MoCuAl2 (P4/mmm, #123), In at the Al position (In_Al), x_In = 25% by PBEsol+SOC -> average DOS within approximately ±0.4 eV of the Fermi level 0.567 states/eV per atom, total spin magnetic moment of the cell 0.001 μ_B, largest local spin magnetic moment μ_spin 0.000 μ_B
BaSr3Pd (Pm-3m, #221), Rb at the Ba position (Rb_Ba), sublattice concentration 1/8 by r2SCAN+SOC -> average DOS within approximately ±0.4 eV of the Fermi level 0.832 states/eV per atom
calcium ruthenium trioxide (P6322, #182), In at the Ca position (In_Ca), sublattice concentration 1/6 by MS-PBEl -> average DOS within approximately ±0.4 eV of the Fermi level 0.525 states/eV per atom
Cu3Ag3O2 (P1) by BEEF-vdW -> average DOS within approximately ±0.4 eV of the Fermi level 0.316 states/eV per atom, enthalpy of mixing ΔH_mix from the P-31m end members Ag3O and Cu3O 18.61 meV per atom
RhAl3 (P42/mnm) by r2SCAN+rVV10 -> average DOS within approximately ±0.4 eV of the Fermi level 0.200 states/eV per atom
TiNbGa6 (P4/mmm, #123), Pb at the Ga position (Pb_Ga) (next to 8 Ga and 4 Nb), sublattice concentration 1/24 by DFT (PBEsol) -> average DOS within approximately ±0.4 eV of the Fermi level 0.273 states/eV per atom
Ti8Si2CN3 (Cm, #8) by vdW-DF3-opt2 -> average DOS within approximately ±0.4 eV of the Fermi level 0.506 states/eV per atom
NbGeTe4, neutral Te vacancy defect (Vac_Te) (next to 2 Nb and 3 Te) in a sheet, cell size N_atoms = 36 by DFT (PBEsol) (remark: doubtful: the cells may differ in a second way, such as a distortion that only some of them made, so their differences needn't come from the stated change) -> average DOS within approximately ±0.4 eV of the Fermi level 0.437 states/eV per atom